First-principles data

Crystal & Symmetry & Method & Result \\
\hline
EuHfGe$_{2}$O$_{7}$ & C2 & r2SCAN & mean Bader charge (Eu) 1.68 e; mean Bader charge (Hf) 2.77 e; mean Bader charge (Ge) 2.48 e; mean Bader charge (O) -1.34 e \\
Sc$_{5}$InGa$_{2}$ & I4/mcm & r2SCAN & mean Bader charge (Sc) 1.36 e; mean Bader charge (In) -2.61 e; mean Bader charge (Ga) -2.09 e \\
Eu$_{2}$B$_{5}$O$_{9}$Br & Pnn2 & r2SCAN & mean Bader charge (Eu) 1.63 e; mean Bader charge (B) 2.43 e; mean Bader charge (O) -1.63 e; mean Bader charge (Br) -0.76 e \\
K2USi6O15 & C2/c & r2SCAN+U & mean Bader charge (K) 0.89 e; mean Bader charge (U) 2.72 e; mean Bader charge (Si) 3.34 e; mean Bader charge (O) -1.64 e \\
NbW$_{2}$Mo & Immm & r2SCAN & mean Bader charge (Nb) 0.77 e; mean Bader charge (W) -0.31 e; mean Bader charge (Mo) -0.14 e \\
HgCo(SCN)$_{4}$ (mercury cobalt thiocyanate) & I$\bar{4}$ & r2SCAN & mean Bader charge (Hg) 0.63 e; mean Bader charge (Co) 1.43 e; mean Bader charge (C) 0.59 e; mean Bader charge (N) -1.41 e; mean Bader charge (S) 0.30 e \\
C$_{17}$H$_{16}$BrClN$_{2}$Pt & P$\bar{1}$ & r2SCAN+rVV10 & mean Bader charge (N) -1.31 e; mean Bader charge (H) 0.08 e; mean Bader charge (Pt) 0.49 e; mean Bader charge (C) 0.10 e; mean Bader charge (Br) -0.10 e; mean Bader charge (Cl) -0.62 e \\
SrY2S3 & Immm & r2SCAN & mean Bader charge (Sr) 1.39 e; mean Bader charge (Y) 1.78 e; mean Bader charge (S) -1.65 e \\
YZr$_{2}$InN & P4/mmm & r2SCAN & mean Bader charge (Y) 1.47 e; mean Bader charge (Zr) 1.15 e; mean Bader charge (In) -1.70 e; mean Bader charge (N) -2.06 e \\
Ba$_{2}$Sb$_{4}$SiS$_{10}$ & P4$_{2}$/mbc & r2SCAN+rVV10 & mean Bader charge (Ba) 1.54 e; mean Bader charge (Sb) 1.25 e; mean Bader charge (Si) 2.69 e; mean Bader charge (S) -1.08 e \\
Ta$_{5}$Ge$_{3}$B & P6$_{3}$/mcm & r2SCAN & mean Bader charge (Ta) 1.02 e; mean Bader charge (Ge) -1.21 e; mean Bader charge (B) -1.48 e \\
Cu$_{2}$InGaS$_{4}$ & I$\bar{4}$ & r2SCAN & mean Bader charge (Cu) 0.53 e; mean Bader charge (In) 1.32 e; mean Bader charge (Ga) 1.29 e; mean Bader charge (S) -0.92 e \\
VWMo$_{14}$ & Cmmm & r2SCAN & mean Bader charge (V) 0.79 e; mean Bader charge (W) -0.24 e; mean Bader charge (Mo) -0.04 e \\
Au$_{5}$Sn$_{4}$Sb & R$\bar{3}$m & r2SCAN & mean Bader charge (Au) -0.73 e; mean Bader charge (Sn) 0.78 e; mean Bader charge (Sb) 0.52 e \\
Ca$_{3}$ZrRh$_{4}$ & P4/mmm & r2SCAN & mean Bader charge (Ca) 1.26 e; mean Bader charge (Zr) 1.65 e; mean Bader charge (Rh) -1.36 e \\
CaZr$_{4}$S$_{8}$ & C2/m & r2SCAN & mean Bader charge (Ca) 1.55 e; mean Bader charge (Zr) 2.07 e; mean Bader charge (S) -1.23 e \\